Ba3Pt8Au (space group R3m), 197Au Mössbauer spectrum by r2SCAN => quadrupolar splitting for Au -0.33 mm/s, Vzz at the Au nucleus -3.08 ×10²¹ V/m², Au-site field-gradient asymmetry parameter 0.00